Computed values

When ZrSi2O6 (C222, orthorhombic) is calculated with PBEsol (remark: doubtful), the directionally averaged hole effective mass (harmonic mean) is 1.923 m_0.

When Sn2HfGeO8 (Cmm2, orthorhombic) is calculated with PBEsol, the directionally averaged hole effective mass (harmonic mean) is 1.610 m_0.

When ordered Hf0.25Ti0.75O2 (Cmmm, orthorhombic) (+1.5% biaxial strain in the (100) plane) is calculated with PBEsol, the directionally averaged hole effective mass (harmonic mean) is 2.410 m_0, the strain energy Es is 8.080 meV per atom and the mean biaxial stress (tension positive) is 8.081 GPa.

We ran PBEsol+D3(BJ) on 2H-AlAgO2 (+1.5% biaxial strain in the (0001) plane) (remark: doubtful) and found that its directionally averaged hole effective mass (harmonic mean) is 2.260 m_0.

We ran PBEsol on TaLiO3 (R-3c, rhombohedral) (at 16 GPa) and found that its directionally averaged hole effective mass (harmonic mean) is 0.674 m_0.

When ordered Cs0.5Rb1.5HBr (I4/mmm, tetragonal) is calculated with PBE, the directionally averaged hole effective mass (harmonic mean) is 1.563 m_0, the VRH shear modulus G is 6.47 GPa, the E_VRH is 16.28 GPa, the single-crystal elastic constant C11 is 25.33 GPa and the single-crystal elastic constant C12 is 4.56 GPa.

When AlGa5N6 (Cm, monoclinic) (+3% biaxial strain in the (100) plane) is calculated with PBE, the directionally averaged hole effective mass (harmonic mean) is 0.414 m_0, the strain energy Es is 22.57 meV per atom and the mean biaxial stress (tension positive) is 10.14 GPa.

We ran PBEsol on 2H-YCuO2 (P63/mmc) (at 9 GPa) (remark: doubtful) and found that its directionally averaged hole effective mass (harmonic mean) is 6.076 m_0.

When AlInYN3 (P3m1, trigonal) (-2% biaxial strain in the (0001) plane) is calculated with PBEsol (remark: doubtful), the directionally averaged hole effective mass (harmonic mean) is 0.704 m_0.

When ilmenite-type NbLiO3 (R-3, rhombohedral) is calculated with PBE, the directionally averaged hole effective mass (harmonic mean) is 1.893 m_0.

We ran PBE+SOC on TaAu3Se2Te2 (Cmm2, orthorhombic) and found that its directionally averaged hole effective mass (harmonic mean) is 0.286 m_0.

We ran vdW-DF-cx on GeIn3SbS7 (P3m1, trigonal) and found that its directionally averaged hole effective mass (harmonic mean) is 0.752 m_0.

We ran PBE on Ruddlesden–Popper Ti2Sr3O7 (-0.8% uniaxial strain along [110]) (remark: doubtful) and found that its directionally averaged hole effective mass (harmonic mean) is 1.419 m_0.

When TaK3O8 (I-42m, tetragonal) is calculated with SCAN, the directionally averaged hole effective mass (harmonic mean) is 3.909 m_0.

When Ge2Sc2SeTe4 (Cm, monoclinic) is calculated with LDA, the directionally averaged hole effective mass (harmonic mean) is 0.144 m_0.

We ran PBEsol on Al4Ga2PAs5 (Cm, monoclinic) and found that its directionally averaged hole effective mass (harmonic mean) is 0.243 m_0.